First-principles data

According to rev-vdW-DF2, RhF<sub>6</sub>(a) → RhF<sub>5</sub>(a) + F(a) on the Rh(111) surface with a preadsorbed oxygen density of 9.9 atoms/nm² (slab cell with a surface area of 1.01 nm²) (remark: this method missed its lab check on clean surfaces' barriers; the barrier may be too high, as the path starts above the reactants' lowest state; the layer rearranges into a higher form than its reference, and a lower one may exist; the search may have missed a lower arrangement of the layer; any barrier to entering the layer is left out; no saddle was found on the path) has a peak energy of the proposed reaction pathway with respect to the gaseous reactant of -1.06 eV.

According to r2SCAN+rVV10//rev-vdW-DF2, the reaction Co(tmeda)Cl2* → Co(tmeda)Cl* + Cl* on Si-terminated CoSi2(111) precovered with 8.1 H per nm² (1.49 nm² cell, tmeda: tetramethylethylenediamine) (remark: the same calculation in rev-vdW-DF2 missed its lab check on clean surfaces' barriers; the layer has a lower arrangement that the search missed; the barrier may be far too high, as the path may not begin at the reactant's lowest pose; the barrier may be far too high, as the top wasn't joined to the reactant; no saddle, as the path falls straight to the products) has a peak energy of the proposed reaction pathway with respect to the gaseous reactant of -1.77 eV.

According to optB88-vdW//rev-vdW-DF2, the reaction I2* → 2 I* on N-terminated ε-TaN(10-11) (remark: the same calculation in rev-vdW-DF2 missed its lab check; no saddle, as the path falls straight to the products; a reactant or product has no intact minimum) has a peak energy of the proposed reaction pathway with respect to the gaseous reactant of -1.13 eV.

At the optB88-vdW//rev-vdW-DF2 level, the formation of Al(CH<sub>3</sub>)<sub>2</sub>* and H* from AlH(CH<sub>3</sub>)<sub>2</sub>* on the Al/Ir-terminated IrAl(110) slab with PF<sub>3</sub> preadsorbed at a surface density of 2.9 nm⁻² (slab cell with a surface area of 1.02 nm²) (remark: the same calculation in rev-vdW-DF2 missed its lab check on clean surfaces' barriers; no saddle, as the path falls straight to the products) shows a peak energy of the proposed reaction pathway with respect to the gaseous reactant of -2.49 eV.

According to RPBE//rev-vdW-DF2, the elementary step Mo(acac)3* → Mo(acac)2* + acac* on Mo(110) with 1.1 acac nm⁻² preadsorbed (1.75 nm² cell, acac: acetylacetonate) (remark: the barrier may be far too high, as the path may not begin at the reactant's lowest pose; the layer rearranges into a higher form than its reference, and a lower one may exist; close to its periodic image, so may depend on the cell's size; the search may have missed a lower arrangement of the layer; no saddle, and the path may rise further) has a peak energy of the proposed reaction pathway with respect to the gaseous reactant of 0.00 eV.